Ba2V2Se2OF2 (space group I4/mmm, no. 139), uniaxial strain ∥ [100]: -1.5%; r2SCAN meta-GGA (remark: not the ground state); average volume per atom 19 Å^3/atom
CaBiSbF8 (space group Cm); HSE06+D3(BJ); calculated VBM–CBM gap 6.0 eV
Nb4ZnC2S (space group P-6m2, no. 187); HSE06 hybrid DFT; E_f -0.7 eV/atom
Sc3NiAu2 (space group P4/mmm, no. 123); DFT (PBEsol); average volume per atom 18 Å^3/atom
Nb2Ti2CN3 (space group Pm, no. 6); r2SCAN meta-GGA; density of states within about 0.2 eV of the Fermi energy 0.644 states/eV per atom
Ag3Y6Al2In (space group Immm); HSE12s; density of states within about 0.4 eV of the Fermi energy 0.520 states/eV per atom
La2Pd2PBiO2 (space group P4mm, no. 99); PBEsol+DMFT; largest long-lived d-shell local moment in the paramagnetic state 0.029 Bohr magnetons; highest instantaneous on-site magnetic moment of the d electrons 0.760 Bohr magnetons; quasiparticle mass enhancement 1.018
Ag2Ga2GeO6 (space group C2/m, no. 12); DFT (PBEsol); hole eff. mass (directional harmonic avg.) 1.827 m₀; arithmetic mean of the Voigt and Reuss shear moduli 37.38 GPa; Young's modulus (Voigt–Reuss–Hill average) 101.7 GPa; maximum phonon frequency at Γ (simulation cell) 651.0 1/cm; Poisson's ratio (Hill) 0.360; speed of sound (longitudinal, polycrystalline) 5.229 km/s